With rev-vdW-DF2, we obtain for In_2 on β-Si₃N₄(101̄0) (4.5 NH₂ nm⁻² and 4.5 NH nm⁻²) (unreacted on the surface) (remark: the same calculation in r2SCAN+rVV10 missed its lab check; may include a change of the surface itself) an E(heaped or upright) − E(flat-lying) of 0.23 eV.
With rev-vdW-DF2, we obtain for a 2-atom Fe nanocluster on the (101) face of α-cristobalite SiO₂ carrying 2.4 Me3SiO groups/nm² and 2.4 OH groups/nm² (unreacted on the surface) (remark: the same calculation in r2SCAN+rVV10 missed its lab check; may include a change of the surface itself; an atom lies within the surface; rests on an intact structure that is metastable against reacting with the surface; the flat form isn't level) an E(heaped or upright) − E(flat-lying) of 0.04 eV.
With rev-vdW-DF2, we obtain for Al_5 on single-layer MoTe₂ (unreacted on the surface) (remark: the same calculation in r2SCAN+rVV10 missed its lab check) an E(heaped or upright) − E(flat-lying) of -0.11 eV.
Calculations on a 5-atom Sn cluster on Si(100)-(2×1), with one H on each dimer atom (unreacted with the surface) with rev-vdW-DF2 (remark: the same calculation in r2SCAN+rVV10 missed its lab check; rests on an intact structure that is metastable against reacting with the surface; the flat form isn't level) yield an E(heaped or upright) − E(flat-lying) of -0.96 eV.